Computed values

W<sub>3</sub>Au<sub>5</sub> (#229)
functional: r2SCAN
remark: doubtful: the cell and its end members may not have kept one structure
enthalpy of mixing ΔH<sub>mix</sub> with respect to pure Im-3m tungsten and Im-3m gold: 792.4 meV atom⁻¹